Computed values

* the gas-phase ligand exchange Ru(acac)3 + BH3 → RuH(acac)2 + BH2OC(CH3)(CHC(CH3)(O)), acac: acetylacetonate: PW6B95-D3(BJ)//ωB97X-D3(BJ) (remark: not checked against measurements) H(TS) − H(separated reactants) at 298 K, doublet path, step 2 of 2 -33.3 kJ mol⁻¹
* Rh (fcc) sigma-9 (221)[1-10] symmetric tilt boundary containing Ge, Rh substitutional site, 0.6 Å off the boundary plane, 1 solute/0.87 nm²: r2SCAN (remark: this method missed its lab check) segregation energy relative to a substitutional site in bulk Rh (negative = favorable segregation) -0.43 eV